At the SevenNet-0 (machine-learned potential) level, CuNiCo$_{2}$(11$\bar{2}$0) surface (R3m) (film 6.2 angstroms in thickness) shows a surface energy of 2.0 J/m2.
According to HSE12s, TiLi$_{2}$N$_{2}$(11$\bar{2}$0) surface (P$\bar{3}$m1) (film 7.6 angstroms in thickness) has an EA of 2.1 eV.
At the r2SCAN level, the (101) surface of Nb8Ru (I4/mmm) (9.2 Å film) shows a density of states within about 0.2 eV of the Fermi energy of 0.966 states/eV per atom.
At the vdW-DF-cx level, Al$_{6}$AuCuLa$_{6}$Si$_{4}$ (P$\bar{6}$2m) (remark: doubtful: it includes the strain energy of another functional's geometry) shows a ΔH$_{f}$ of -0.6 eV atom⁻¹.
At the PBEsol level, Ni$_{2}$Pt$_{2}$Ru$_{3}$IrSi$_{8}$ (Cm) shows a ΔH$_{f}$ of -0.6 eV atom⁻¹.
At the r2SCAN level, the P$_{S}$ defect in HgCd$_{2}$MgS$_{4}$ (I$\bar{4}$2m) (on 1 of 16 sublattice sites) shows a calculated HOMO-LUMO gap of 0.000 eV.
According to WC, the V$_{La}^{×}$ defect (site 2 of 2) in Pt$_{2}$La$_{3}$Si$_{4}$ (C2/m) (supercell of 27 atoms) has a density of states within about 0.4 eV of the Fermi energy of 0.620 states/eV per atom.
According to HSE06, the (100) surface of LaCoIrGe2 (I-4m2) (6.1 Å film) has a density of states within about 0.2 eV of the Fermi energy of 0.348 states/eV per atom.
At the TASK level, Al$_{3}$Cu$_{7}$(100) surface (C2/m) (film 6.4 angstroms in thickness) shows a work function φ of 4.3 eV.
At the HSE06 level, RuZr$_{5}$(110) surface (P4/mmm) (film 6.9 angstroms in thickness) shows a density of states within about 0.2 eV of the Fermi energy of 0.922 states/eV per atom.
According to TM, VNb$_{5}$(010) surface (C2/m) (film 6.8 angstroms in thickness) (remark: doubtful) has a density of states within about 0.2 eV of the Fermi energy of 1.300 states/eV per atom.
According to HSEsol, a (010) slab of barium dicarbide (BaC$_{2}$) (C2/c) (film 9.4 angstroms in thickness) has a calculated smallest direct gap of 3.124 eV.
According to PBEsol, PdMnTe$_{4}$(010) surface (C2/m) (film 4.0 angstroms in thickness) has a work function φ of 4.4 eV.
According to r2SCAN, Zn$_{2}$Pd$_{6}$B(111) surface (Fm$\bar{3}$m) (film 13.7 angstroms in thickness) has a density of states within about 0.2 eV of the Fermi energy of 0.218 states/eV per atom.
According to r2SCAN, ordered Ti$_{4}$Al$_{0.5}$Ga$_{2.5}$ (C2/m) has a cell volume per atom of 16 A^3/atom.
According to r2SCAN+rVV10, the Y$_{Ba}$ defect in BaH$_{5}$O$_{3}$Cl (P4/nmm) (on 1 of 4 sublattice sites) has a substitutional energy of 2.8 eV.
At the MACE-MPA-0 (machine-learned potential) level, Zn$_{3}$Sr$_{2}$BaO$_{6}$ (C2) shows a ΔH$_{f}$ of -2.2 eV atom⁻¹.
According to r2SCAN, Y4CuIn (P21/m) has a shortest interatomic contact of 2.710 Å.
At the r2SCAN level, Fe substituting for Co in BaCo2P4 (I4/mmm) (1 in 8) shows a lattice constant a of 6.603 Å, a c of 5.505 Å, an average distance from the impurity site to the 4 nearest atoms of 2.155 Å and an atomic volume change ΔΩ/Ω$_{0}$ of 0.079 %.
At the HSEsol level, Ni$_{5}$CoS$_{8}$ (I$\bar{4}$m2) shows a density of states within about 0.4 eV of the Fermi energy of 0.317 states/eV per atom.
At the HSE06 level, the V$_{O}^{×}$ defect in TlRbO (C2/m) (supercell of 36 atoms) shows a calculated maximum gap around the Fermi energy of 1.218 eV and a calculated HOMO-LUMO gap of 0.860 eV.
According to HISS, the Lu$_{Al}^{×}$ defect in AlLuSi (Cmcm) (supercell of 36 atoms) has a density of states within about 0.4 eV of the Fermi energy of 0.256 states/eV per atom.
According to AM05, the Mn$_{Cu}$ defect in Cu$_{2}$BaO$_{2}$ (I4$_{1}$/amd) (on 1 of 12 sublattice sites) (remark: doubtful: it includes the strain energy of another functional's geometry) has a substitutional energy of 0.3 eV.
At the PET-OMat-S (machine-learned potential) level, the Y$_{Ta}$ defect in elemental tantalum (Ta) (Im$\bar{3}$m) (on 1 of 32 sublattice sites) shows a substitutional energy of 1.9 eV.
According to mBEEF, Ir$_{4}$ZrMg$_{3}$ (Im$\bar{3}$m) has a density of states within about 0.4 eV of the Fermi energy of 0.353 states/eV per atom.
At the HSE06 level, TlCs$_{2}$Sb(100) surface (Imm2) (film 9.2 angstroms in thickness) shows a calculated smallest direct gap of 1.142 eV.
According to SCAN0, the K$_{i}^{×}$ defect in K$_{2}$Rb$_{2}$OBr$_{2}$ (I4/mmm) (supercell of 35 atoms) (remark: doubtful) has a net magnetic moment of the simulation cell (spin only) of 1 μ_B.
At the MS-B86bl level, the V$_{Pd}^{×}$ defect (next to 2 Bi, 8 Pd and 2 Ti) in BiPd$_{6}$Ti (P4/mmm) (supercell of 32 atoms) shows a density of states within about 0.4 eV of the Fermi energy of 0.519 states/eV per atom.
At the LC-ωPBE level, As substituting for Zn in ZnO2 (Pa-3) (1 in 16) (remark: doubtful) shows a net magnetic moment of the simulation cell (spin only) of 0.250 μ_B and a largest local magnetic moment (spin contribution) of 0.032 μ_B.
According to r2SCAN, Sn$_{8}$La$_{2}$Mg (Cmmm) has a density of states within about 0.4 eV of the Fermi energy of 0.523 states/eV per atom.
According to r2SCAN, the V$_{Al}^{×}$ defect (next to 5 Al, 4 Cu and 2 Ir) in Al$_{5}$Cu$_{3}$Ir$_{2}$ (C2/m) (supercell of 30 atoms) has an average outward displacement of the defect's nearest neighbors of -0.009 Å and a maximum host-atom displacement Δr$_{max}$ of 0.111 Å.
At the r2SCAN level, the W$_{As}$ defect in Cu$_{3}$AsS$_{4}$ (P$\bar{4}$3m) (on 1 of 4 sublattice sites) shows a lattice constant a of 5.272 Å, an average distance from the impurity site to the 4 nearest atoms of 2.237 Å and an atomic volume change ΔΩ/Ω$_{0}$ of 0.704 %.